Computed values

| formula | space group | functional | bulk modulus [GPa] |
|---|---|---|---|
| MoFe2P12 | #60 | DFT-r2SCAN | 155 |